First-principles data

| compound | symmetry | theory | remark | result |
|---|---|---|---|---|
| rhombohedral TaNb$_{3}$C$_{3}$ | R3m | MS0 | - | DOS within ~0.2 eV of E$_{F}$ 0.319 states/eV per atom |
| monoclinic In$_{2}$Ga$_{2}$As$_{3}$P | C2 | DFT-r2SCAN | - | theoretical band gap 0.71 eV |
| triclinic BaCaGe$_{4}$O$_{10}$ | P1 | DFT (LDA) | doubtful: it includes the strain energy of another functional's geometry | ΔH$_{f}$ -2.36 eV/atom |
| monoclinic TaNb$_{2}$Mo$_{3}$Al$_{2}$ | C2 | DFT-PBEsol | - | ΔH$_{f}$ -0.22 eV/atom |